Computed values

Calculations on HoIr in Pm-3m with r²SCAN yield an energy of the cheapest swap of two unlike atoms of 4.78 eV.

With r²SCAN, we obtain for a Hf$_3$NiGe$_3$(20$\bar{1}$) slab in C2/m an adsorption energy of whole H2 in r2SCAN of -0.54 eV.

Calculations on ZrMnFe in Amm2 with r²SCAN yield a volume of 15.6 Å³/atom.

Calculations on RbZnBr3 in P21 with r²SCAN yield a density of 3.39 g/cm³, an energy above competing phases of 7 meV/atom and a cohesive energy of 2.70 eV/atom.